DFT results

| Compound | Symmetry | System | Method | Remark | Result |
|---|---|---|---|---|---|
| La2Al2Se | R-3m | - | r²SCAN+D4 | doubtful: it includes the strain energy of another functional's geometry | E_f -1.24 eV/atom |
| BaMgF4 (010) surface | Cmcm | 21.6 Å film | HSE06 hybrid DFT | - | ionization energy 9.71 eV |
| Pb3SnS4 | P21/m | - | HSE06 hybrid DFT | - | calculated energy gap 1.21 eV |
| KLa2TaO6 | R3 | Cs dopant on a K site, 1 in 4 | PET-OMat-S (machine-learned potential) | - | substitution energy 0.72 eV |
| Pd7Ag2 | P-31m | (10-11) surface, 10.6 Å film | r2SCAN meta-GGA | - | workfunction 4.77 eV |
| AgCd2AlO4 (100) surface | I-42m | 7.6 Å film | DFT (PBEsol) | - | ionization energy 6.78 eV |
| Rb2SbSnH | P21/m | - | DFT (PBEsol) | - | E_f -0.32 eV/atom |
| HfTe5 | Cmcm | vanadium dopant on a Hf site, 1 in 6 | r²SCANh | doubtful: the k-mesh, or the interpolation on it, may be too coarse | M_tot per cell 3 μ_B |